Calculated properties

## C10H4Bi2S2 [P21/c]
r2SCAN+D3(BJ) results
lattice constant a: 3.530 Å
b lattice parameter: 8.968 Å
lattice parameter c: 16.29 Å
D_calc: 3.945 g/cm^3
mean nearest-neighbor separation: 1.383 Å
conventional unit cell angle β: 98.13 °

## CrPd2Au6 [C2/m]
GGA-PBEsol results
lattice constant a: 12.06 Å
b lattice parameter: 3.965 Å
lattice parameter c: 6.379 Å
D_calc: 16.59 g/cm^3
mean nearest-neighbor separation: 2.788 Å
conventional unit cell angle β: 108.4 °

## NaNbWO6 [P-421m], +0.5% biaxial strain in the (001) plane
HSE results
lattice constant a: 4.762 Å
lattice parameter c: 9.928 Å
D_calc: 5.839 g/cm^3
mean nearest-neighbor separation: 1.907 Å
shortest bond length from Nb to its first coordination sphere: 1.887 Å
largest Nb–ligand distance in the first coordination shell: 2.058 Å

## NdNi4Cu [Cmmm]
GGA-PBEsol results
lattice constant a: 4.836 Å
b lattice parameter: 8.467 Å
lattice parameter c: 3.951 Å
D_calc: 9.086 g/cm^3
mean nearest-neighbor separation: 2.467 Å
shortest bond length from Nd to its first coordination sphere: 2.755 Å

## CaSr2BaS4 [Cmmm], (001) in-plane biaxial strain of -2%
HSE results
lattice constant a: 8.392 Å
b lattice parameter: 11.86 Å
lattice parameter c: 4.332 Å
D_calc: 3.705 g/cm^3
mean nearest-neighbor separation: 2.925 Å
shortest bond length from Ba to its first coordination sphere: 3.078 Å

## GaIn4B2P7 [Imm2], (010) in-plane biaxial strain of +3%
r²SCAN results
lattice constant a: 3.928 Å
b lattice parameter: 26.85 Å
lattice parameter c: 5.619 Å
D_calc: 4.301 g/cm^3
mean nearest-neighbor separation: 2.282 Å
shortest bond length from B to its first coordination sphere: 1.977 Å

## As2Te3 [C2/m]
r2SCAN+D3(BJ) results
lattice constant a: 6.975 Å
b lattice parameter: 4.028 Å
lattice parameter c: 10.11 Å
D_calc: 6.230 g/cm^3
mean nearest-neighbor separation: 2.850 Å
conventional unit cell angle β: 90.00 °
experimental value: As2Te3 (monoclinic, C2/m): density = 6.25 g/cm³

## CoAl2Nb [I4/mmm], spin polarization neglected
GGA-PBEsol results
lattice constant a: 3.799 Å
lattice parameter c: 7.908 Å
D_calc: 5.989 g/cm^3
mean nearest-neighbor separation: 2.686 Å